DFT results

Formula	Space group	Functional	Result
monoclinic Rb₂SiSeS₂	C2/m	r2SCAN+rVV10	nearest neighbours (Si–S) 2.07 Å; nearest neighbours (Si–Se) 2.22 Å; nearest neighbours (Rb–S) 3.27 Å
tetragonal LaBiOTe₂	P4/nmm	r2SCAN+rVV10	mean Bader charge (La) 2.03 e; mean Bader charge (Bi) 0.78 e; mean Bader charge (O) -1.36 e; mean Bader charge (Te) -0.72 e